First-principles data

Within r²SCAN, a complex of a Cd monovacancy and a Cl atom occupying a Te lattice site in zinc-blende CdTe (space group No. 216) (charge -1, atom: Te with 3 Cd at 2.77 to 2.79 Å, 2.5 Å from the defect) is found to have a Bader charge of Te (ground state) of -0.52 e and a change in the Bader charge of Te (from the perfect crystal) of 0.08 e.